DFT results

When Lu2ZrN2S2 (P-6m2) is calculated with DFT (PBE), the calculated smallest direct gap is 1.210 eV.

When AlAs<sub>3</sub>GaIn (P3m1) is calculated with DFT (PBEsol), the density is 4.916 g/cm³, the mean distance to the nearest neighbour is 2.479 Å, the lattice constant a is 4.110 Å, the lattice constant c is 10.08 Å and the mean distance from the As site to its 4 nearest neighbours is 2.519 Å.

We ran PET-OMat-S (machine-learned potential) on TiWNi2 (P4/mmm) (remark: without LO-TO splitting) and found that its highest zone-center phonon is 238 cm-1.

We ran DFT (PBEsol) on GaAlBN3 (P3m1) (remark: doubtful: it includes the strain energy of another functional's geometry) and found that its formation energy is -0.76 eV/atom.